First-principles data

bare noncrystalline HfO2, tricarbonyl(trimethylenemethane)ruthenium adsorbed on a full inhibitor layer of aniline (bound by aniline → C6H6N* + H*; 1.7 per nm²), surface cell area 1.19 nm² by transition-state theory on ωB97M-V//r2SCAN+rVV10 (remark: not checked against measurements; one patch of a glass that a learned potential made; with estimated vibrations) → Arrhenius activation energy of molecular desorption (250 °C) 0.72 eV, log10 of the rate constant of molecular desorption in s⁻¹ (150 °C) 8.9, log10 of the rate constant of molecular desorption in s⁻¹ (250 °C) 10.6, log10 of the rate constant of molecular desorption in s⁻¹ (350 °C) 11.7
methylated amorphous SiO2 (a model of SiOCH), with 2.8 Si-CH3 and 1.4 OH per nm², carrying the product of O-H* + Mo(PhEt)2 → O-Mo(PhEt)(PhEt·H)*, H2 adsorbed, lateral cell area 1.45 nm², under 10 Pa of gas by transition-state theory on optB88-vdW//r2SCAN+rVV10 (remark: not checked against measurements; one patch of a glass that a learned potential made; the precursor's own reaction is doubtful; the slab may have a lower form) → log10 of the equilibrium fractional coverage by the intact molecule, ignoring reactions (250 °C) -7.6
clean Cu(111) surface, bis(acetylacetonato)dicarbonylruthenium adsorbed on a full inhibitor layer of butanethiol (bound by BuSH → C4H9S* + ½ H2; 6.1 per nm²), surface cell area 1.48 nm² by transition-state theory on optB88-vdW//r2SCAN+rVV10 (remark: not checked against measurements; with estimated vibrations) → log10 of the rate constant of molecular desorption in s⁻¹ (150 °C) 12.6
clean Ru(0001) surface, reaction [C5H7O2]* + HfCp2Me2 → Me* + [C5H7O2]Hf(C5H5)2Me* (HfCp2Me2 = bis(cyclopentadienyl)dimethylhafnium) at a full inhibitor layer of acetylacetone (enol) (bound by Hacac → C5H7O2* + ½ H2; 2.5 per nm²), lateral cell area 1.57 nm², under 10 Pa of gas by transition-state theory on r2SCAN+rVV10 (remark: not checked against measurements; other bonds change too; with estimated vibrations) → log10 of the net rate per site in s⁻¹, ignoring competing reactions (150 °C) -1.8, log10 of the net rate per site in s⁻¹, ignoring competing reactions (250 °C) -2.1, log10 of the net rate per site in s⁻¹, ignoring competing reactions (350 °C) -2.4